DFT results

| Formula | Case | Method | Remark | Result |
|---|---|---|---|---|
| (101) surface of α-cristobalite SiO2 with 4.9 Q³ silanols per nm² | reaction Ta-O-H* + GaMe3 → Ta-O-GaMe2* + CH4 (next cycle's ligand exchange; following O-H* + TaCl5 → O-TaCl4* + HCl and then O-TaCl4* + H2O → O-TaCl3(OH)* + HCl and then O-TaCl3(OH)* + H2O → O-TaCl2(OH)2* + HCl and then O-TaCl2(OH)2* + H2O → O-TaCl(OH)3* + HCl and then O-TaCl(OH)3* + H2O → O-Ta(OH)4* + HCl; the grafted Ta is bonded to one O and one OH of the surface), cell area 1.63 nm² | transition-state theory on rev-vdW-DF2//r²SCAN+rVV10 | r2SCAN+rVV10 missed its lab check on barriers; other bonds change too | log10 reaction rate (s⁻¹ per free site, from the gas, 1 Torr, 100 °C) 2.1; log10 reaction rate (s⁻¹ per free site, from the gas, 1 Torr, 200 °C) 1.5; log10 reaction rate (s⁻¹ per free site, from the gas, 1 Torr, 300 °C) 1.2; log10 reaction rate (s⁻¹ per free site, from the gas, 1 Torr, 400 °C) 0.9; base-10 logarithm of the forward reaction rate constant (s⁻¹) from the adsorbed complex at 100 °C 4.2; base-10 logarithm of the forward reaction rate constant (s⁻¹) from the adsorbed complex at 200 °C 5.9 |
| slab of Ge(111) whose top-layer atoms are each capped with one H | etch step (*Ge)GeH2(OH) + HCl(g) → *GeH + GeH2Cl(OH)(g) (HCl breaking the last Ge-Ge back bond), cell area 1.25 nm² | transition-state theory on RPBE//r²SCAN+rVV10 | r2SCAN+rVV10 missed its lab check on barriers | log10 reaction rate (s⁻¹ per free site, from gas, 1 Torr, 25 °C) -24.7; log10 reaction rate (s⁻¹ per free site, from gas, 1 Torr, 250 °C) -13.0; log10 reaction rate (s⁻¹ per free site, from gas, 1 Torr, 600 °C) -6.6; log10 k (k in s⁻¹, reaction from the adsorbed state, 25 °C) -16.7 |
| 2×2 Si(111) (adatoms plus rest atoms), clean | etch step CF4(g) → CF3 (on 1 Si) + F (on 1 Si), with the surface's Si-Si parted (CF4 breaking its C-F bond), 1.54 nm² supercell | transition-state theory on r²SCAN+rVV10 | not checked against measurements; a spin crossing wasn't calculated | log10 of the rate per empty site in s⁻¹ for gas-phase reactant at 1 Torr crossing the barrier at 25 °C -19.6; log10 of the rate per empty site in s⁻¹ for gas-phase reactant at 1 Torr crossing the barrier at 250 °C -9.8; log10 of the rate per empty site in s⁻¹ for gas-phase reactant at 1 Torr crossing the barrier at 600 °C -4.3; log10 of the surface reaction rate constant in s⁻¹ at 25 °C, from the adsorbed state -13.0; log10 of the surface reaction rate constant in s⁻¹ at 250 °C, from the adsorbed state -2.0 |